PBEsol run on Fe3CoMnNi [P4mm] finished: net magnetic moment μ = 1.8 Bohr magnetons per atom
r2SCAN+rVV10 run on TiMnTe4 [C2/m] finished: net magnetic moment μ = 0.6 Bohr magnetons per atom
HSE06 run on Cs2KCrF6 [Fm-3m] finished: net magnetic moment μ = 0.3 Bohr magnetons per atom
r2SCAN run on CsNpAgS3 [Cmcm], +3.6% (001) biaxial strain, out-of-plane dimension fixed finished: net magnetic moment μ = 0.5 Bohr magnetons per atom
PBEsol+SOC run on NpPd2Si2 [I4/mmm], +3.6% (110) biaxial strain, out-of-plane dimension fixed (remark: not the ground state) finished: net magnetic moment μ = 0.7 Bohr magnetons per atom
LDA (VWN) run on Ti2CoCu [I4/mmm] finished: net magnetic moment μ = 0.0 Bohr magnetons per atom
HSE06 run on Pd3Pt2Fe3 [R-3m] (remark: not the ground state) finished: net magnetic moment μ = 1.4 Bohr magnetons per atom
LDA run on CrVZrN3 [P3m1] finished: net magnetic moment μ = 0.3 Bohr magnetons per atom
r2SCAN run on MnAl [P4/mmm], uud state finished: net magnetic moment μ = 0.4 Bohr magnetons per atom
PBEsol run on ZrFe5B2 [Immm] finished: net magnetic moment μ = 1.1 Bohr magnetons per atom
r2SCAN run on KMnBr6 [R-3] (remark: doubtful) finished: net magnetic moment μ = 0.4 Bohr magnetons per atom
PBEsol+U run on O3-LiCrO2 (remark: not the ground state) finished: net magnetic moment μ = 0.8 Bohr magnetons per atom
BEEF-vdW run on W2VSnS8 [Imm2], -2.25% biaxial strain in the (010) plane, other dimensions held finished: net magnetic moment μ = 0.1 Bohr magnetons per atom
AM05 run on CoNi8CuSn2 [P3m1] finished: net magnetic moment μ = 0.3 Bohr magnetons per atom
r2SCAN run on V3FeAl2C2 [P3m1], (0001) plane strained biaxially by -1% finished: net magnetic moment μ = 0.2 Bohr magnetons per atom
PBEsol run on CdNi5 [Cmmm] finished: net magnetic moment μ = 0.3 Bohr magnetons per atom
PBEsol run on MnGa2BiO8 [Cmmm], same cell size and shape as MnGa2SbO8 finished: net magnetic moment μ = 0.2 Bohr magnetons per atom
LDA run on WIr2Co [I4/mmm], spins up-up-down-down finished: net magnetic moment μ = 0.0 Bohr magnetons per atom
r2SCAN run on CoIn2Ni2 [I4mm] finished: net magnetic moment μ = 0.4 Bohr magnetons per atom
rVV10 run on V2Pt2Se5Te3 [P3m1], same cell size and shape as Ta2Pt2Se5Te3 finished: net magnetic moment μ = 0.2 Bohr magnetons per atom
MS-PBEl run on Sr2PdCoSi2 [P-4m2] finished: net magnetic moment μ = 0.1 Bohr magnetons per atom
WC run on IrCoAl2 [P4/mmm], (001) plane strained biaxially by +2% finished: net magnetic moment μ = 0.1 Bohr magnetons per atom
HSE06 run on USb2 [P4/nmm] (remark: not the ground state) finished: net magnetic moment μ = 0.7 Bohr magnetons per atom
PBEsol run on CoPdPt6Ni6 [Cm] finished: net magnetic moment μ = 0.6 Bohr magnetons per atom